[DFT-PBEsol] HfScTa₄ (F4̄3m, #216): density of states within about 0.2 eV of the Fermi level = 2.203 states/eV per atom, Drude plasma energy (mean over directions) = 4.343 eV, resistivity times mean free path, ρλ (mean over directions) = 7.032 10⁻¹⁶ Ω m²
[DFT-PBEsol] RbKScF5 (Pmmm): static dielectric constant = 14.6
[DFT (LDA)] TiNbSi₂As₂ (P4mm, #99): density of states within about 0.2 eV of the Fermi level = 0.301 states/eV per atom
[DFT (r2SCAN)] La₂Co₂Al (Immm, #71): lowest optical phonon at the zone centre (negative if imaginary) = 66.18 cm⁻¹
[PET-MAD-S 1.6+D3(BJ) (machine-learned potential)] InSiS₃ (P3̄1m, #162): volume = 21.6 Å³ per atom
[DFT (r2SCAN)] Li₂B (R3̄m, #166), at the lattice parameters of Mg₂B: resistivity from phonons at 300 K (in the basal plane) = 9.601 μΩ cm, resistivity from phonons at 300 K (along c) = 34.82 μΩ cm, electron-phonon coupling constant λ = 0.432, electrons' mean free path at 300 K = 13.10 nm
[WC] LaIrCo₂ (C2/m, #12): density of states within about 0.2 eV of the Fermi level = 1.110 states/eV per atom, mean Fermi velocity = 2.161 10⁵ m/s, spin polarisation near the Fermi level = -60.16 %, largest spin moment on one atom = 0.961 μB
[r2SCAN+D3(BJ)] PtSeTe (P3̄m1, #164): volume = 22.5 Å³ per atom
[PET-OMat-S (machine-learned potential)] Ni₂Co₃Pd (P6̄m2, #187), (112̄0)-plane biaxial strain: -0.5%: volume = 11.7 Å³ per atom
[DFT (r2SCAN)] Ca₂N₂H (C2/c, #15) (remark: without LO-TO splitting): highest zone-center phonon = 1275 cm⁻¹
[DFT-PBEsol] GaB₂P₂Sb (P3m1, #156): formation energy = 0.05 eV per atom
[MACE-MPA-0 (machine-learned potential)] Zr₃Ti₃Ge₂Sb (P6̄2m, #189): shear modulus (Hill average) = 71.38 GPa, Young's modulus (Hill average) = 182.7 GPa, elastic constant C11 = 228.8 GPa, elastic constant C12 = 99.43 GPa, elastic constant C13 = 101.8 GPa, elastic constant C33 = 185.4 GPa